Computed values

| Compound | System | Theory | Shortest adsorbate-surface Ge(ads)···Cl(surf) contact (non-bonded) [Å] | Largest Ge-H bond length change upon adsorption [Å] |
|---|---|---|---|---|
| GeH4 adsorbed on Ge(100)-(2×1), with one Cl on each dimer atom | coverage 0.78 per nm², intact | r²SCAN+rVV10 | 3.68 | 0.002 |